- monoclinic HfO2 in P21/c, C on O's site next to S on O's site, in its lowest form at each charge: DFT-HSE06 (remark: not checked against measurements) change in defect formation energy at -1.5% volumetric strain under hydrostatic deformation, charge state 0 124 meV, change in defect formation energy at +1.5% volumetric strain under hydrostatic deformation, charge state 0 -147 meV, strain-induced shift in formation energy under -2% in-plane biaxial strain on (001), charge state q = 0 489 meV, strain-induced shift in formation energy under +2% in-plane biaxial strain on (001), charge state q = 0 -449 meV, strain-induced shift in formation energy for charge state q = 0, uniaxial stress along [100], ε = -1% 16 meV, strain-induced shift in formation energy for charge state q = 0, uniaxial stress along [100], ε = +1% -21 meV